* AgFe3(CO3)4 (space group R32): r²SCAN+U nearest-neighbour bond length d(C–O) 1.27 Å, nearest-neighbour bond length d(Fe–O) 2.03 Å, nearest-neighbour bond length d(Ag–O) 2.47 Å